Simulation summary

According to AM05, KCaBr2I (space group Pmma, no. 51) has a lowest zone-centre optic mode frequency (negative when imaginary) of -42.36 cm⁻¹.
According to optB88-vdW, GeSi5 (space group P3m1, no. 156) (biaxially strained by +2.25% in the (0001) plane) has a lowest zone-centre optic mode frequency (negative when imaginary) of 87.36 cm⁻¹.
At the GGA-PBEsol level, YBiSbO4Br (space group I4/mmm, no. 139) shows a lowest zone-centre optic mode frequency (negative when imaginary) of 63.35 cm⁻¹.
At the GGA-PBE level, rutile tungsten dioxide shows a lowest zone-centre optic mode frequency (negative when imaginary) of 143.0 cm⁻¹.
At the PBE+D3(BJ) level, 3R-MoS2 (space group R3m) (at 1 GPa) shows a lowest zone-centre optic mode frequency (negative when imaginary) of 288.9 cm⁻¹.
At the MACE-MPA-0 (machine-learned potential) level, Mo3Pt (space group Pm-3m) shows a lowest zone-centre optic mode frequency (negative when imaginary) of 89.64 cm⁻¹.
According to r²SCAN, SnSi3Ge4 (space group P-43m) (+2% biaxial strain in the (001) plane) has a lowest zone-centre optic mode frequency (negative when imaginary) of 81.22 cm⁻¹.
At the GGA-PBEsol level, Zn2TeS (space group P4/mmm, no. 123) shows a lowest zone-centre optic mode frequency (negative when imaginary) of -112.8 cm⁻¹.
According to MACE-MPA-0 (machine-learned potential), WTi3Si2Ta2 (space group Pm, no. 6) has a lowest zone-centre optic mode frequency (negative when imaginary) of 56.61 cm⁻¹.
According to MACE-MPA-0 (machine-learned potential), CdAl2Bi2 (space group Cmmm) has a lowest zone-centre optic mode frequency (negative when imaginary) of -25.87 cm⁻¹.
At the Stillinger-Weber (force field) level, Cd2Hg2SeTe3 (space group Pm, no. 6) shows a lowest zone-centre optic mode frequency (negative when imaginary) of 45.07 cm⁻¹.
At the r²SCAN level, cubic spinel zinc thioaluminate shows a lowest zone-centre optic mode frequency (negative when imaginary) of 126.3 cm⁻¹.
According to PET-OMat-S (machine-learned potential), Li3NbS4 (space group P-43m) (+1.5% biaxial strain in the (001) plane) has a lowest zone-centre optic mode frequency (negative when imaginary) of 91.06 cm⁻¹.
At the GGA-PBEsol level, Al2PAs (space group R3m, no. 160) (biaxially strained by +0.5% in the (0001) plane) shows a lowest zone-centre optic mode frequency (negative when imaginary) of 85.71 cm⁻¹ and a mean electronic dielectric constant ε∞ of 8.929.
According to PET-OMat-S+D3(BJ) (machine-learned potential), Al4PAs3 (space group R3m) has a lowest zone-centre optic mode frequency (negative when imaginary) of 57.35 cm⁻¹.
According to GGA-PBE, AgIn3 (space group P4/mmm, no. 123) has a lowest zone-centre optic mode frequency (negative when imaginary) of 16.81 cm⁻¹.
At the MACE-MPA-0+D3(BJ) (machine-learned potential) level, Sc2GaAlO6 (space group R3, no. 146) shows a lowest zone-centre optic mode frequency (negative when imaginary) of 193.6 cm⁻¹.
According to LDA, D022 TiAl3 (space group I4/mmm) (-2.4% uniaxial strain along [110], other dimensions held) has a lowest zone-centre optic mode frequency (negative when imaginary) of 208.4 cm⁻¹.
At the SevenNet-0 (machine-learned potential) level, lithium orthotantalate (Li3TaO4) (space group I4/mmm, no. 139) shows a lowest zone-centre optic mode frequency (negative when imaginary) of -220.1 cm⁻¹.
According to LDA, YIn2N3 (space group P-3m1, no. 164) has a lowest zone-centre optic mode frequency (negative when imaginary) of 101.8 cm⁻¹.
According to MACE-MPA-0 (machine-learned potential), LaNbC2 (space group P4/mmm, no. 123) (same cell size and shape as ScNbC2) has a lowest zone-centre optic mode frequency (negative when imaginary) of 86.55 cm⁻¹.
According to PET-MAD-S 1.6 (machine-learned potential), ScInN2 (space group P4/mmm, no. 123) has a lowest zone-centre optic mode frequency (negative when imaginary) of 169.2 cm⁻¹.
According to SevenNet-0 (machine-learned potential), Pb6OSe5 (space group C2/m, no. 12) has a lowest zone-centre optic mode frequency (negative when imaginary) of -99.19 cm⁻¹.
At the PET-MAD-S 1.6 (machine-learned potential) level, rutile-type zirconia (same cell size and shape as SnO2) shows a lowest zone-centre optic mode frequency (negative when imaginary) of -39.41 cm⁻¹.
According to PET-OMAD-S (machine-learned potential), PbSi5N8 (space group F-43m, no. 216) has a lowest zone-centre optic mode frequency (negative when imaginary) of 187.8 cm⁻¹.
According to GGA-PBE, cubic SrTiO3 (space group Pm-3m) has a lowest zone-centre optic mode frequency (negative when imaginary) of -147.3 cm⁻¹.
At the Stillinger-Weber (force field) level, Cd6HgTe7 (space group R3m, no. 160) shows a lowest zone-centre optic mode frequency (negative when imaginary) of 20.46 cm⁻¹.
According to PET-OMat-S+D3(BJ) (machine-learned potential), Hf2ZrS6 (space group C2/m, no. 12) has a lowest zone-centre optic mode frequency (negative when imaginary) of 55.73 cm⁻¹.
According to MACE-MPA-0 (machine-learned potential), Ba2PbTiO6 (space group Fm-3m, no. 225) has a lowest zone-centre optic mode frequency (negative when imaginary) of 47.33 cm⁻¹.
At the GGA-PBE level, CdHgS2 (space group Pmn21) shows a lowest zone-centre optic mode frequency (negative when imaginary) of 24.78 cm⁻¹.
According to RPBE, CaF2-type cobalt disilicide (+2% equibiaxial strain in (001), other strain components zero) has a lowest zone-centre optic mode frequency (negative when imaginary) of 289.4 cm⁻¹.
At the GGA-PBEsol level, an isolated sheet of zirconium disulfide (ZrS2) shows a lowest zone-centre optic mode frequency (negative when imaginary) of 160.0 cm⁻¹.